DFT results

MgYIr2Ga2 [P-3m1] by r2SCAN+D3(BJ)-ATM+SOC -> volume per atom 17 Å³/atom
ordered Mo0.25W0.75 [P2/m] by r2SCAN+D3(BJ)-ATM -> volume per atom 16 Å³/atom